Simulation summary

Ba2RuRhSi2 [P-4m2] | r²SCAN+rVV10 | absolute value of eQV_zz/h at the ruthenium nucleus 59.3 MHz | highest pure quadrupole resonance frequency of ruthenium 17.8 MHz | zz component of the Rh electric-field-gradient tensor in its principal axis system 6.24 ×10²¹ V/m² | asymmetry parameter of the electric field gradient at Rh 0.00 | zz component of the Si electric-field-gradient tensor in its principal axis system -1.24 ×10²¹ V/m² | asymmetry parameter of the electric field gradient at Si 0.48
SrIn12Bi6 [R-3] | r²SCAN+rVV10 | absolute value of eQV_zz/h at the bismuth nucleus 268 MHz | highest pure quadrupole resonance frequency of bismuth 43.9 MHz
C8H8CuN2O6 [P21/c] | r²SCAN+rVV10 | absolute value of eQV_zz/h at the copper nucleus 83.4 MHz | highest pure quadrupole resonance frequency of copper 42.6 MHz
ordered Ba0.5Sr0.5Al2 [Imm2] | r2SCAN | absolute value of eQV_zz/h at the strontium nucleus 28.2 MHz | highest pure quadrupole resonance frequency of strontium 4.64 MHz
Lu(IO3)F2 [C2] | r2SCAN | absolute value of eQV_zz/h at the iodine nucleus 958 MHz | highest pure quadrupole resonance frequency of iodine 287 MHz
VRuAu [P4/nmm] | r2SCAN | absolute value of eQV_zz/h at the ruthenium nucleus 29.9 MHz | highest pure quadrupole resonance frequency of ruthenium 8.97 MHz
C12H8N2O4Zn [Fdd2] | r²SCAN+rVV10 | absolute value of eQV_zz/h at the zinc nucleus 13.5 MHz | highest pure quadrupole resonance frequency of zinc 3.68 MHz
Ba3Hf2MoO9 [C2/m] | r²SCAN+U | absolute value of eQV_zz/h at the molybdenum nucleus 5.46 MHz | highest pure quadrupole resonance frequency of molybdenum 1.64 MHz
C13H10Br2N2O [C2/c] | r²SCAN+rVV10 | absolute value of eQV_zz/h at the nitrogen nucleus 4.40 MHz | highest pure quadrupole resonance frequency of nitrogen 3.63 MHz | zz component of the Br electric-field-gradient tensor in its principal axis system 73.4 ×10²¹ V/m² | asymmetry parameter of the electric field gradient at Br 0.11 | absolute value of eQV_zz/h at the bromine nucleus 548 MHz | highest pure quadrupole resonance frequency of bromine 274 MHz
HfTi4In3 [P4/mmm] | r2SCAN | absolute value of eQV_zz/h at the titanium nucleus 18.3 MHz | highest pure quadrupole resonance frequency of titanium 3.92 MHz
KZn4As2P [P4/mmm] | r2SCAN | absolute value of eQV_zz/h at the zinc nucleus 14.4 MHz | highest pure quadrupole resonance frequency of zinc 4.11 MHz | zz component of the As electric-field-gradient tensor in its principal axis system 0.156 ×10²¹ V/m² | asymmetry parameter of the electric field gradient at As 0.00 | absolute value of eQV_zz/h at the arsenic nucleus 1.17 MHz | highest pure quadrupole resonance frequency of arsenic 0.587 MHz
YZnAsS [R-3m] | r2SCAN | absolute value of eQV_zz/h at the sulfur nucleus 0.214 MHz | highest pure quadrupole resonance frequency of sulfur 0.107 MHz